DFT results

formula; space group; system; theory; remark; result
film of trigonal MgBr2(0001) on rhombohedral MoS2(0001); -; -; r2SCAN+rVV10; -; "work of separation 0.237 J/m²; shortest distance across 3.54 Å; interface dipole -0.114 eV"
P-6m2 GaSe(0001) on P63/mmc WSe2(0001); -; -; r2SCAN+rVV10 with HSE06 band edges; -; "valence offset (film less substrate) -0.354 eV; conduction offset (film less substrate) 0.0112 eV"
tetragonal BiOCl(001)/trigonal Sm2O2S(01-11); -; -; r2SCAN+rVV10 with HSE06 band edges; 4f levels left out; "valence offset (film less substrate) -2.52 eV; conduction offset (film less substrate) -3.09 eV"
Cd3GeO5; P21; carriers: electrons; HSE06 hybrid DFT; -; least vertical distance from the electrons' band to the next, near its edge, in HSE06, up to 5 eV 3.72 eV
Ca3CdZr2Ti2O12; P42; -; r2SCAN meta-GGA; -; net moment 0.0 μB/atom
Pnma Co2Si(101) on Pnma LaScO3(100); -; -; r2SCAN+rVV10 with HSE06 band edges; this method failed a lab check: a barrier's change between two metals on one substrate; "electron barrier 2.22 eV; hole barrier 3.62 eV"
cubic GaP(100)/cubic Cu3NbS4(100), lattice match 2; -; -; r2SCAN+rVV10 with HSE06 band edges; -; "valence offset (film less substrate) 1.42 eV; conduction offset (film less substrate) 1.05 eV"
film of β-PbF2(110) on tetragonal InGaAs2(100) [zincblende (110)]; -; -; r2SCAN+rVV10; -; "work of separation 0.819 J/m²; shortest distance across 1.90 Å; interface dipole -1.45 eV"